- Nb3N2 (R-3c): LDA (VWN) near-Fermi-level density of states (DOS, window half-width ≈ 0.2 eV) 0.524 states/eV per atom
- Hf3Rh2CuGaAl2 (Amm2), (010) surface, 18.5 Å film: r²SCAN+SOC (remark: doubtful) near-Fermi-level density of states (DOS, window half-width ≈ 0.2 eV) 0.416 states/eV per atom
- Ba1 Sc1 Si1(101) surface (#129), film thickness 8.0 Å: PBEsol near-Fermi-level density of states (DOS, window half-width ≈ 0.2 eV) 1.004 states/eV per atom
- Ca1 Fe2 Si2(101) surface (#139), film thickness 7.2 Å: HSE06 near-Fermi-level density of states (DOS, window half-width ≈ 0.2 eV) 0.334 states/eV per atom, spin polarisation near the Fermi level 26.87 %, largest single-site spin moment (m_max) 2.742 μB